{"compound": "initially unpassivated copper (100) surface with bromine adsorbed to an areal density of 7.9 atoms/nm²", "system": "removal of one surface atom as CuBr2(g), 1.01 nm² surface cell", "method": "RPBE//r²SCAN+rVV10", "remark": "not checked against measurements; an upper bound", "ΔE_removal at the most favorable site found, with any ligands drawn from the surface [eV]": 1.43}
{"compound": "Cl-adsorbed monolayer MoS2 at a coverage of 11.5 Cl nm⁻²", "system": "removal of one surface atom as MoCl5(g), 1.40 nm² surface cell", "method": "HSE06//r²SCAN+rVV10", "remark": "not checked against measurements; a rebuilt layer, which a real surface needn't reach; an upper bound", "ΔE_removal at the most favorable site found, with any ligands drawn from the surface [eV]": -0.26}
{"compound": "initially clean (010) facet of α-phase MoO3 with HF adsorbed to a surface density of 7.0 × 10¹⁴ molecules/cm²", "system": "removal of one surface atom as H2O(g), 1.29 nm² surface cell", "method": "RPBE//r²SCAN+rVV10", "remark": "not checked against measurements; a rebuilt layer, which a real surface needn't reach; an upper bound; the slab may be too thin", "ΔE_removal at the most favorable site found, with any ligands drawn from the surface [eV]": 0.38}
{"compound": "fluorinated bixbyite In2O3(111), with 3.4 bridging F per nm², after replacing 0.6 O per nm² by 2 F each", "system": "removal of one surface atom as InF3(g), 1.78 nm² surface cell", "method": "r²SCAN+rVV10", "remark": "not checked against measurements; an upper bound", "ΔE_removal at the most favorable site found, with any ligands drawn from the surface [eV]": 7.71}
{"compound": "originally adsorbate-free NiSi(010) (space group setting Pnma, shortest cell edge b) after an uptake of 10.6 I atoms/nm²", "system": "removal of one surface atom as NiI(g), 1.13 nm² surface cell", "method": "RPBE//r²SCAN+rVV10", "remark": "not checked against measurements; a rebuilt layer, which a real surface needn't reach; an upper bound; the starting surface has a lower form", "ΔE_removal at the most favorable site found, with any ligands drawn from the surface [eV]": 2.59}
{"compound": "Si(111) terminated with 1 ML H (one per top Si atom) and loaded with 5.2 HCl/nm²", "system": "removal of one surface atom as SiCl3(g), 1.15 nm² surface cell", "method": "HSE06//r²SCAN+rVV10", "remark": "not checked against measurements; a rebuilt layer, which a real surface needn't reach; an upper bound", "ΔE_removal at the most favorable site found, with any ligands drawn from the surface [eV]": 3.01}
{"compound": "originally bare AlN(10-10) in which 4.3 N per nm² were replaced by 3 F apiece", "system": "removal of one surface atom as AlF3(g), 0.93 nm² surface cell", "method": "HSE06//r²SCAN+rVV10", "remark": "not checked against measurements; a rebuilt layer, which a real surface needn't reach; an upper bound", "ΔE_removal at the most favorable site found, with any ligands drawn from the surface [eV]": 3.35}
{"compound": "reconstructed bare β-Ga2O3(010) after substitution of Cl for O (5.1 O sites per nm², 2 Cl per site)", "system": "removal of one surface atom as GaCl3(g), 1.37 nm² surface cell", "method": "rev-vdW-DF2//r²SCAN+rVV10", "remark": "not checked against measurements; a rebuilt layer, which a real surface needn't reach; an upper bound", "ΔE_removal at the most favorable site found, with any ligands drawn from the surface [eV]": 1.88}
{"compound": "diamond(100)(2×1) + 1.0 O/nm², adsorbed on the bare symmetric-dimer surface", "system": "removal of one surface atom as CO(g), 1.01 nm² surface cell", "method": "rev-vdW-DF2//r²SCAN+rVV10", "remark": "not checked against measurements; an upper bound; its electronic state is in doubt; r2SCAN+rVV10's magnetism here may be an artefact", "ΔE_removal at the most favorable site found, with any ligands drawn from the surface [eV]": 4.18}
{"compound": "initially unpassivated aluminum (110) surface with iodine adsorbed to an areal density of 1.1 atoms/nm²", "system": "removal of one surface atom as AlI(g), 0.90 nm² surface cell", "method": "r²SCAN+rVV10", "remark": "not checked against measurements; an upper bound", "ΔE_removal at the most favorable site found, with any ligands drawn from the surface [eV]": 2.74}
{"compound": "InP(110) surface carrying 4.1 adsorbed chlorine atoms per nm², with no adsorbates beforehand", "system": "removal of one surface atom as PCl3(g), 1.47 nm² surface cell", "method": "r²SCAN+rVV10", "remark": "not checked against measurements; a rebuilt layer, which a real surface needn't reach; an upper bound", "ΔE_removal at the most favorable site found, with any ligands drawn from the surface [eV]": 5.02}
{"compound": "bixbyite-type Y2O3(111) with 9.3 HCl per nm² adsorbed on the clean surface", "system": "removal of one surface atom as YCl3(g), 1.94 nm² surface cell", "method": "RPBE//r²SCAN+rVV10", "remark": "not checked against measurements; a rebuilt layer, which a real surface needn't reach; an upper bound", "ΔE_removal at the most favorable site found, with any ligands drawn from the surface [eV]": 1.44}